Simulation summary

| compound | space group | theory | result |
|---|---|---|---|
| intermetallic MgCrRu2 | P4/mmm | DFT (r2SCAN) | unscreened Drude plasma frequency ħω_p 4.51 eV; minimum Drude plasma frequency over polarization directions 2.18 eV; position of the lowest plasmon resonance 13.50 eV; localized surface plasmon resonance quality factor −ε1/ε2 at 633 nm 0.05; solar absorptivity of the opaque material 35 %; VLT (10 nm film) 12 % |
| intermetallic ZrAgAu | P-6m2 | DFT (r2SCAN) | interband contribution to ε2 at 0.5 eV 27; interband contribution to ε2 at 0.75 eV 22; interband contribution to ε2 at 1 eV 31; interband contribution to ε2 at 1.25 eV 26; interband contribution to ε2 at 1.5 eV 34; interband contribution to ε2 at 2 eV 30 |